{"compound": "In4Mg2K", "space_group": "Cmmm", "method": "DFT-PBE", "formation energy per atom [eV/atom]": -0.1}
{"compound": "TcAgO3", "space_group": "Pm-3m", "method": "DFT (r2SCAN)", "formation energy per atom [eV/atom]": -1.1}